First-principles data

ωB97X-D3(BJ) run on gas-phase protolysis ScCp2Cl + CH3OH → Sc(CH3O)CpCl + CpH finished: r(Sc–O) for the bond formed in the first product = 1.85 Å, Mayer bond order of the new Sc-O bond in the first product = 0.97, Hirshfeld atomic charge of scandium in product 1 = 0.59 e, H-C distance (new bond, second product) = 1.11 Å, Mayer bond order of the new H-C bond in the second product = 0.92